DFT results

r²SCAN run on Sb_Si point defect near the interface of SiO₂ on Si₃N₄, at a depth of 1.3 Å in amorphous SiO₂ from interface 2, with 1 N and 3 O nearest neighbors (remark: one site in one model; the same calculation in HSE06 missed its lab check) finished: Et − Ev (0/-1), a-Si₃N₄ = 0.46 eV
HSE06 on r2SCAN geometries run on a-InGaO (In:Ga = 1:1), In atom (bonded to 5 O; 3.39 Å from the defect) at an O vacancy holding one H (charge +1; as H on metal; the missing O was bonded to 2 In and 2 Ga; nearest metals Ga at 2.1 Å, In at 2.2 Å, Ga at 2.4 Å, In at 2.9 Å and In at 3.4 Å) (remark: such values missed their lab check, which had only other elements; a learned potential made the glass; the structure isn't a minimum in HSE06) finished: C_Q (e²qQ/h) of ¹¹⁵In = -129 MHz
HSE06 run on substitutional N on an O site with added H near the amorphous HfO₂/amorphous In₂O₃ interface, distance from interface 1 into the amorphous In₂O₃: 0.6 Å (remark: one site in one model; the glass itself may hold the carrier; the passivant doesn't stay bonded at the defect; includes a wider rearrangement of the stack; an unsure charge correction; its depth differs with its charge; this method missed its lab check) finished: Et − Ev (+6/0), a-In₂O₃ = 1.98 eV
r2SCAN molecular dynamics run on ZnGaInO₄, O knock-on, layered, ordered Ga/Zn sites, lattice constants b < a < c, 2 Ga + 2 Zn neighbours, 182 atoms, T = 0 K, PKA direction [0.08 1 0.03], 40° from the nearest bond direction, impact parameter 0.6 Å on the O atom 3.2 Å along the path, single run with E_PKA = 17.2 eV (remark: may be off, as a trajectory didn't conserve energy well) finished: d_min(In–In) reached in the cell = 3.17 Å, minimum In–O distance reached in the cell = 2.01 Å, minimum In–Zn distance reached in the cell = 3.17 Å, d_min(O–O) reached in the cell = 1.36 Å, minimum O–Zn distance reached in the cell = 1.46 Å, d_min(Zn–Zn) reached in the cell = 2.51 Å
optB88-vdW//rev-vdW-DF2 run on reaction SiCH3* → CH3* + Si* on Sc/Si-terminated ScSi(010) (axes c < a < b) (remark: the same calculation in rev-vdW-DF2 missed its lab check) finished: forward activation barrier from the adsorbed reactant = 0.53 eV
r2SCAN+rVV10 run on LaF₃(s) (P-3c1), etch reaction LaF3(s) + 2 Htfac(g) → LaF(tfac)2(g) + 2 HF(g) (tfac = trifluoroacetylacetonate) finished: overall ΔE per removed atom = 3.86 eV
HSE06-D3(BJ)//r2SCAN+rVV10 run on amorphous Ta2O5 with 4.7 OH per nm², reaction O-H* + O-AlMe2* → (O)2AlMe* + CH4 (later ligand exchange; following O-H* + AlMe3 → O-AlMe2* + CH4; the grafted Al is bonded to one O and one OH of the surface), 1.27 nm² cell (remark: r2SCAN+rVV10 missed its lab check on barriers; one patch of a glass that a learned potential made) finished: activation energy = 1.04 eV, barrier for the back reaction of the adsorbed products = 1.26 eV
HSE06 run on baddeleyite-type HfO₂, (Zr_Hf–C_O) defect complex, charge -1, spin 1/2, on the O site with 4 Hf at a mean 2.20 Å, about C1 symmetry, nucleus: O with 4 Hf at 2.15 to 2.23 Å, 2.68 Å from the atom with the most spin (remark: this charge is never the stable one) finished: p-orbital spin population in the atom's PAW sphere = 0.024 electrons